DFT results

r2SCAN gives HfNi12Ga3 [P4/mmm] a nearest-neighbour bond length d(Ni–Ga) of 2.49 Å, a Ni–Ni nearest-neighbor distance of 2.49 Å and a nearest-neighbour bond length d(Hf–Ni) of 2.54 Å.
r2SCAN gives CaLa2Zn6 [P6/mmm] (remark: metallic, and in good metals electrons carry most of the heat) a K/μ of 2.22, a longitudinal sound velocity v<sub>L</sub> of 3.83 km s⁻¹, a transverse wave speed c<sub>T</sub> of 2.03 km s⁻¹, an average sound speed v<sub>avg</sub> of 2.27 km s⁻¹, a Debye temperature of 240 K and a minimum lattice thermal conductivity of 0.55 W/m-K.